DFT results

Task: estimate the HSE06 hybrid DFT result for Au1 Cl36 Na18 V5 (space group P2/m).
Answer: ρ_calc 2.08 g/cc and energy relative to the most stable decomposition products 8 meV atom⁻¹

Task: estimate the DFT (PBEsol) result for Ge4 Rh5 (space group R3).
Answer: ρ_calc 10.13 g/cc, energy relative to the most stable decomposition products 131 meV atom⁻¹ and electronic DOS g(EF) 0.56 per eV per atom

Task: estimate the r2SCAN meta-GGA result for Al2 O13 V4 (space group P1̄).
Answer: ρ_calc 3.27 g/cc, energy relative to the most stable decomposition products 16 meV atom⁻¹ and cohesive energy per atom 6.01 eV per atom

Q: What does r2SCAN meta-GGA give for MoO3 (space group P4/nmm)?
A: The ρ_calc is 4.20 g/cc and the cohesive energy per atom is 5.58 eV per atom.
Experiment gives MoO3 (Pnma) a density of 4.7 g/cm³ (given as relative density). Experiment gives MoO3 (rhombic, Pnma) a cohesive energy of 5.5367 eV per atom (0 K).

Q: What does r2SCAN meta-GGA give for As6 Hg1 Si3 Zn2 (space group Fdd2)?
A: The ρ_calc is 5.37 g/cc, the energy relative to the most stable decomposition products is 19 meV atom⁻¹ and the cohesive energy per atom is 3.08 eV per atom.

Q: What does r2SCAN meta-GGA give for Ge6 Ir7 Mg4 (space group Im3̄m)?
A: The ρ_calc is 11.78 g/cc, the energy relative to the most stable decomposition products is -23 meV atom⁻¹, the cohesive energy per atom is 5.18 eV per atom and the electronic DOS g(EF) is 0.41 per eV per atom.

Task: estimate the r2SCAN meta-GGA result for Al2 Cu1 Ni1 Ta2 (space group C2/m).
Answer: ρ_calc 10.58 g/cc, energy relative to the most stable decomposition products 17 meV atom⁻¹, cohesive energy per atom 5.67 eV per atom and electronic DOS g(EF) 0.64 per eV per atom

Q: What does r²SCAN+rVV10 give for Se16 Tc1 Th1 Ti2 Zr4 (space group C2/m)?
A: The ρ_calc is 5.61 g/cc, the energy relative to the most stable decomposition products is 88 meV atom⁻¹ and the cohesive energy per atom is 5.08 eV per atom.

Q: What does r2SCAN meta-GGA give for Ge2 Pd1 Tm5 (space group Cmcm)?
A: The ρ_calc is 9.64 g/cc, the energy relative to the most stable decomposition products is 20 meV atom⁻¹ and the electronic DOS g(EF) is 0.32 per eV per atom.

Task: estimate the r2SCAN meta-GGA result for Er1 Os1 (space group Pm3̄m).
Answer: ρ_calc 15.70 g/cc, energy relative to the most stable decomposition products 217 meV atom⁻¹ and electronic DOS g(EF) 1.08 per eV per atom

Task: estimate the r2SCAN meta-GGA result for Al2 Cd2 Hf8 N5 (space group P3m1).
Answer: ρ_calc 11.39 g/cc, cohesive energy per atom 6.19 eV per atom and electronic DOS g(EF) 0.299 per eV per atom

Q: What does r²SCAN+rVV10 give for Al2 In4 S9 (space group P2₁)?
A: The ρ_calc is 3.90 g/cc, the energy relative to the most stable decomposition products is 8 meV atom⁻¹ and the cohesive energy per atom is 3.98 eV per atom.

Task: estimate the r2SCAN meta-GGA result for Al4 La1 Nb2 (space group I4/mmm).
Answer: ρ_calc 5.29 g/cc, energy relative to the most stable decomposition products 64 meV atom⁻¹, cohesive energy per atom 4.85 eV per atom and electronic DOS g(EF) 0.89 per eV per atom

Task: estimate the r2SCAN meta-GGA result for As2 Be1 Sn1 (space group P4̄m2).
Answer: ρ_calc 5.14 g/cc, energy relative to the most stable decomposition products 12 meV atom⁻¹ and cohesive energy per atom 3.44 eV per atom

Task: estimate the r2SCAN meta-GGA result for O2 Zr1 (space group R3̄).
Answer: ρ_calc 5.37 g/cc, energy relative to the most stable decomposition products 126 meV atom⁻¹ and cohesive energy per atom 7.41 eV per atom
In experiments on O2 Zr1 (monoclinic, P21/c), the density is 5.65 g/cm³. In experiments on O2 Zr1 (phase not stated), the cohesive energy is 7.7 eV per atom (heat of atomization, solid oxide).

Task: estimate the r²SCAN+rVV10 result for Lu1 O4 Tm1 (space group P1̄).
Answer: ρ_calc 8.11 g/cc and energy relative to the most stable decomposition products 135 meV atom⁻¹

Q: What does r2SCAN meta-GGA give for ZnSnP2 (space group C2)?
A: The ρ_calc is 4.51 g/cc, the energy relative to the most stable decomposition products is 14 meV atom⁻¹ and the cohesive energy per atom is 3.13 eV per atom.
Experimentally, ZnSnP2 (chalcopyrite, I-42d) has a density of 4.53 g/cm³ (from lattice constants).

Task: estimate the r2SCAN meta-GGA result for Al2 Mo3 N6 O6 Sr3 (space group Ia3̄).
Answer: ρ_calc 4.93 g/cc, energy relative to the most stable decomposition products 147 meV atom⁻¹ and cohesive energy per atom 5.58 eV per atom

Q: What does r2SCAN meta-GGA give for Ru10Ir17 (space group F-43m)?
A: The ρ_calc is 18.85 g/cc, the energy relative to the most stable decomposition products is 31 meV atom⁻¹, the cohesive energy per atom is 6.83 eV per atom and the electronic DOS g(EF) is 0.98 per eV per atom.

Q: What does r2SCAN meta-GGA give for BaPtAl (space group P-6m2)?
A: The ρ_calc is 7.23 g/cc, the energy relative to the most stable decomposition products is 121 meV atom⁻¹, the cohesive energy per atom is 4.57 eV per atom and the electronic DOS g(EF) is 1.03 per eV per atom.

Task: estimate the SCAN result for Mg2 Ru1 Ti2 (space group I4/mmm).
Answer: ρ_calc 4.59 g/cc and electronic DOS g(EF) 0.33 per eV per atom

Task: estimate the vdW-DF-cx result for Cd1 Hg2 (space group R3m).
Answer: ρ_calc 12.43 g/cc and electronic DOS g(EF) 0.303 per eV per atom

Task: estimate the r2SCAN meta-GGA result for Co1 Ru1 Sc2 (space group Fm3̄m).
Answer: ρ_calc 6.49 g/cc, energy relative to the most stable decomposition products 24 meV atom⁻¹, cohesive energy per atom 5.20 eV per atom and electronic DOS g(EF) 0.70 per eV per atom

Q: What does r2SCAN meta-GGA give for As3 Hf4 O18 Sb1 (space group Cm)?
A: The ρ_calc is 5.98 g/cc, the energy relative to the most stable decomposition products is 47 meV atom⁻¹ and the cohesive energy per atom is 5.82 eV per atom.